First-principles data

orthorhombic Ba<sub>4</sub>AsCl<sub>5</sub> in No. 71 by r2SCAN+rVV10 → electron effective mass along a 0.33 m_e, electron effective mass along b 0.39 m_e, conduction-band effective mass along c 48 m_e
monoclinic AlKGe<sub>3</sub>O<sub>8</sub> in No. 8 by r²SCAN → electron effective mass along b 0.31 m_e, conduction-band effective mass at 12° from the a axis 0.40 m_e, electron effective mass at 12° from the normal to the ab plane 0.44 m_e
rhombohedral BeK<sub>2</sub>Rb<sub>2</sub>P<sub>2</sub> in No. 166 by r2SCAN+rVV10 → ab-plane effective electron mass 0.33 m_e, conduction-band effective mass along c 0.34 m_e
triclinic Zr<sub>2</sub>ON<sub>2</sub> in No. 1 by r²SCAN → conduction-band effective mass 23° off the ac-plane normal 0.67 m_e, conduction-band effective mass at 8° from the a axis 0.71 m_e, electron effective mass at 8° from the normal to the ab plane 0.79 m_e